Formula & Symmetry & Case & Method & Remark & Result \\
\hline
α-quartz SiO2 & P3221 & Hg on Si's site, charge +1, spin 3/2, about C1 symmetry, nucleus: O with 2 Si at 1.60 to 1.62 Å, 2.54 Å from the atom with the most spin & DFT-HSE06 & a lower, rearranged state exists; the ground state is unsure & ¹⁷O HFC principal value A$_{ii}$ (lowest in magnitude) -4.16 MHz; intermediate-magnitude principal value of the ¹⁷O hyperfine tensor -4.23 MHz; ¹⁷O principal hyperfine coupling constant (largest in magnitude) -10.2 MHz; core spin-polarisation contribution to A$_{iso}$(¹⁷O) 1.46 MHz \\
O diffusion along the coherent interface of Ir(111) with Ru(0001) & - & 1:1 coincidence cell, rotation angle 0°, Ru strained by 0.5% and 0.5% & RPBE & the same calculation in r2SCAN missed its lab check; an idealized interface & interstitial O migration energy along [$\bar{1}$01] 1.25 eV; interstitial O migration energy along [1$\bar{2}$1] 1.25 eV \\
pristine In$_{0.5}$Ga$_{0.5}$As(110) & - & C atom (bonded to 3 H and N; one of 2 alike) of intact adsorbed SiMe3(NMe2), surface coverage 0.69 nm⁻² & r2SCAN on r2SCAN+rVV10 geometries & the alloy is an ordered stand-in & Bader atomic charge q(C) in the electronic ground state 0.29 e; final-state Bader charge of C, including the core-hole charge -0.80 e; change in adsorbate Bader electron population from the ground state to the core-hole state (overestimates electron transfer) 0.17; range of initial-state C 1s core-level shifts among like atoms (max − min) 0.05 eV \\
gallium zinc oxide (amorphous, 1 Ga per 2 Zn) & - & Ga atom (with a share of the trapped electrons; neighbours O at 1.98, 1.98 and 2.12 Å; nearest metal Ga at 3.11 Å; 2.49 Å from the defect) at interstitial H (charge -1; as a hydroxyl; nearest metals Zn at 2.5 Å, Ga at 2.5 Å, Zn at 2.6 Å, Ga at 2.7 Å and Zn at 2.8 Å) & DFT-r2SCAN & not checked against measurements; a learned potential made the glass; it may ionize in a larger cell; metals trap two of the electrons, and in HSE06 such forms are almost never as stable as charge +1; without the cell's charged background, about 0.2 eV higher per unit of positive charge; with the core hole its sign may differ & Ga 1s XPS binding energy shift (initial-state approximation) referenced to the mean of all Ga sites in the defect-free film -0.47 eV; Ga 1s BE shift (initial state only, same atom, defective minus pristine) -0.71 eV \\
fluorinated monoclinic HfO2(-111), with 18.3 F per nm² & - & one impact of a neutral 25 eV Kr atom, incident along the normal, on a line that passes 1.14 Å from F 1.0 Å above the top and 1.30 Å from Hf 0.5 Å below the top, slab at 0 K, at the moment of the greatest force on the projectile & RPBE on r2SCAN geometries & not checked against measurements; one trajectory, not a mean & potential energy change ΔE$_{pot}$ from the resting slab and far-off projectile 12.86 eV \\
clean RuAl(110) & - & ordered monolayer of the carboxylic acid C12H22O2 (R-COOH → RCOO* + ½ H2, R = undec-10-enyl), surface density 3.19 molecules per nm², 2 in each cell & rev-vdW-DF2 & r2SCAN+rVV10's magnetism here may be an artefact & count of tail torsion angles in the gauche state 0 per cell; mean number of surface anchoring bonds 2 per molecule; mean bonding distance between oxygen in the molecule and ruthenium in the surface 2.11 Å \\
reconstructed bare β-Si$_3$N$_4$(0001) & - & one impact of a neutral 25 eV Br atom, θ = 0°, aim point 0.1 Å from the topmost Si, impact parameter 0.10 Å to an Si 0.6 Å below the top and 1.66 Å to an N at the top, T = 0 K & RPBE on r2SCAN geometries & not checked against measurements; one trajectory, not a mean; too near zero to tell its sign & lasting ΔE: relaxed slab with Br and whatever it lost, at rest, minus pristine slab and free Br -0.05 eV \\
amorphous 1:4:1 indium-gallium-zinc oxide & - & O atom (bonded to 4 Ga at 1.85 to 2.26 Å), undefected host, quenched structure no. 4 & LAK on r2SCAN geometries & such values missed their lab check; a learned potential made the glass & NQCC C_Q for ¹⁷O 2.79 MHz \\
AsH3 adsorbed on Si(111), with one Cl on each top Si atom & - & coverage 0.87 per nm², intact & RPBE-D3//r2SCAN+rVV10 & not checked against measurements & ΔE$_{ads}$ (negative means binding) -0.16 eV \\
the fourth transition state in the aqueous cleavage of the Si-Si bond of SiH2F-SiH3 (a cluster model of silicon) by NH2O⁻ & - & 3 further explicit waters, etchant at 1 mol/L, associative path; at this point: H transfer & B3LYP-D4/C-PCM & - & distance between the central Si and the leaving Si 4.263 Å; imaginary frequency (absolute value) 982 1/cm \\
Ge (germanium) & - & substitutional Te impurity (TeGe), net charge: +1, unpaired electrons: 1 & HSE06 (partly with r2SCAN force constants) + T-matrix & not checked against measurements; leaves out scattering by the defect's spin or reorientation; from a small supercell, whose images affect the defect strongly & lowest resonance frequency in phonon scattering from the phase shifts, including broad resonances 1.9 THz \\
bare β-Ga2O3(010) & - & C atom (in C4F5; bonded to F and 2 C, and to Ga of the surface) of reacted hexafluorobutadiene (split into F (on Ga) and C4F5 (on Ga and O)), coverage 0.73 per nm² & PBEsol ΔSCF on r2SCAN+rVV10 geometries & not checked against measurements; the surface is metastable, as it has a lower form; other products may be lower & carbon 1s core-level binding-energy shift relative to carbon bonded to 2 carbon and F in gaseous C$_4$F$_6$ -1.50 eV \\
θ-CuAl$_2$(101), Al/Cu-terminated, covered by an atomic O adlayer & - & 1.41 nm² surface supercell & rev-vdW-DF2 & not checked against measurements; the surface itself rearranges; lies above a mixture of thinner and denser layers in rev-vdW-DF2 & integral formation energy per adsorbate at 6.4 nm⁻², referred to gaseous O$_2$ -4.07 eV; integral formation energy per adsorbate at 8.5 nm⁻², referred to gaseous O$_2$ -4.23 eV; integral formation energy per adsorbate at 10.7 nm⁻², referred to gaseous O$_2$ -4.25 eV \\
O-vacancy defect near the interface of an amorphous ZrO$_2$ film on amorphous Al$_2$O$_3$ & - & 1.8 Å from interface 1 on the amorphous ZrO$_2$ side & TASK & one site in one model; the glass itself may hold the carrier; a lower structure may be missing; the same calculation in HSE06 missed its lab check & (+2/+1) charge transition level above the a-ZrO$_2$ VBM 4.01 eV \\
titanium aluminum nitride (TiAlN$_2$) & I4$_1$/amd & interstitial Ta (Ta$_{\mathrm{i}}$), atomically ordered alloy & RPBE on r2SCAN geometries & not checked against measurements; it pushes an atom of Al off its site & E$_{sol}$(Ta) vs. bulk Ta 8.14 eV \\
a free-standing (001) film of 6 cation layers cut from polar orthorhombic (Pca21) ZrO2 & - & polar axis c, 1×2 cell, with 2 × (OH⁻ added on the positive face and H⁺ added on the negative face), doped with 2 Nd for Zr and 1 O vacancy per 53 Å² cell, dopants in the outermost cation layer at the polarization's positive face & one-shot HSE06 on r2SCAN+rVV10 orbitals and geometries & the same calculation in r2SCAN+rVV10 missed its lab check; includes a lasting rearrangement of the host; includes a rearrangement of a face with the dopants in the middle & energy of segregation from the centre of the film (negative if favourable) -0.429 eV per Nd \\
Sr-doped rock-salt CaO (1 Sr replacing Ca in 16 formula units) & - & stress-free, space group Im-3m, pseudocubic axes a ≤ b ≤ c, single domain at 0 K and fixed strain & r2SCAN+rVV10 with PBEsol's Born charges and ε∞ & this method missed its lab check & average total (electronic + ionic) dielectric constant 14.8; static relative permittivity along the a axis 14.8; static permittivity ε$_b$ 14.8; total (ionic + electronic) dielectric constant in the c direction 14.8 \\
m-zirconia & - & N–N complex (NO–NO), charge +2, spin 1, on the O site with 3 Zr at a mean 2.09 Å and the O site with 3 Zr at a mean 2.09 Å, about C1 symmetry, nucleus: N with 1 N at 1.26 Å and 2 Zr at 2.23 to 2.28 Å, part of the defect and with the most spin & DFT-HSE06 & the ground state is unsure; the sign means little, as η is near 1 & e²Qq/h (¹⁴N) 0.58 MHz; nuclear quadrupole coupling asymmetry η 0.95 \\
the reactant complex of the gas-phase reaction MoCp2 + Si(OOH)(OSiH3)3 → MoH(OOSi(OSiH3)3)Cp2 & - & triplet; second reactant: a molecular model of a hydroperoxide; surface modeled: silica & ωB97X-D3(BJ) & - & ΔS with respect to the free reactants at 298 K and 1 bar -184.7 J/(mol K); Σq_Hirshfeld (atoms of reactant 1) 0.09 e; N$_α$ − N$_β$ on the first reactant fragment 1.96 \\
reaction AlH2(iPr-amd)* → AlH(iPr-amd)* + H* on Al-terminated NiAl(100) & - & iPr-amd: N,N'-diisopropylacetamidinate & harmonic transition-state theory on r2SCAN+rVV10//rev-vdW-DF2 & the same calculation in rev-vdW-DF2 missed its lab check on barriers; the barrier may be far too high, as the path may not begin at the reactant's lowest pose & log10 of the rate constant of the forward reaction in s⁻¹ at 200 °C 6.9; log10 of the rate constant of the forward reaction in s⁻¹ at 300 °C 8.1; log10 of the rate constant of the forward reaction in s⁻¹ at 400 °C 8.8; log10 of the backward rate constant in site⁻¹ s⁻¹ at 300 °C and unit coverages 6.7; log10 of the reaction probability per incident gas molecule at 300 °C 0.0 \\
(O$_2$)_i in a-InGaO (In:Ga = 1:1) & - & - & HSE06 (relaxed in HSE06) & a learned potential made the glass; not checked against measurements; only 4 of 8 sites gave a value; it may sooner change its charge at most sites; a lower hop is often missed; one hop doesn't show how mobile it is; the sites that gave a value needn't be typical & standard deviation of the lowest single-hop O$_2$ migration barrier over void-adjacent sites in charge state 0 0.54 eV \\
4H-silicon carbide & - & P–O complex (PSi–OC), 4H structure, net charge +2, Cs-symmetric geometry & HSE06 at r2SCAN's lattice & - & average distance between the defect P atom and 3 neighboring C atoms 1.787 Å; average distance between the defect O atom and 3 neighboring Si atoms 1.843 Å \\
reaction Ir(EtCp)(cod)* → Ir(cod)* + (EtCp)* on Ir(211) precovered with 1.1 (EtCp) per nm² & - & 1.82 nm² cell, cod: 1,5-cyclooctadiene & harmonic transition-state theory on r2SCAN+rVV10//rev-vdW-DF2 & the same calculation in rev-vdW-DF2 missed its lab check on clean surfaces' barriers; the layer rearranges into a higher form than its reference, and a lower one may exist; an adsorbate's ring lies on the surface, and has nearly left its metal; the barrier may be far too high, as the path may not begin at the reactant's lowest pose; the search may have missed a lower arrangement of the layer; the path may rise further; only an estimate, as no saddle converged; may be too fast, as any rise to the separated fragments isn't counted & log10 of the rate constant of the forward reaction in s⁻¹ at 200 °C -23.1; log10 of the rate constant of the forward reaction in s⁻¹ at 300 °C -16.3; log10 of the rate constant of the forward reaction in s⁻¹ at 400 °C -11.6 \\
Zn/Ta co-substituted rutile TiO$_2$ (1 Zn and 2 Ta per 16 f.u., each replacing one Ti) & - & T = 0 K, single domain, strain fixed at the zero-stress geometry, most favorable configuration found, SG Cm, ideal rutile cell axes, a ≤ b & DFT-PBEsol & the same calculation in r2SCAN+rVV10 missed its lab check; the rutile cell can't hold a distortion that may lower it; functionals disagree on how polar it is; the cell is polar, so this may be a frozen ferroelectric's response; undoped rutile TiO2 comes out much too soft & static relative permittivity ε$_r$ (lowest principal value) 163; intermediate principal component of the diagonalized static dielectric tensor 230; maximum principal static relative permittivity 251 \\